Simulation summary

| Crystal | Space group | Case | Method | Lattice strain perpendicular to the (001) planes [%] |
|---|---|---|---|---|
| tetragonal TiAu$_{2}$ | I4/mmm | -0.8% biaxial strain parallel to (001) | DFT (PBEsol) | 0.710 |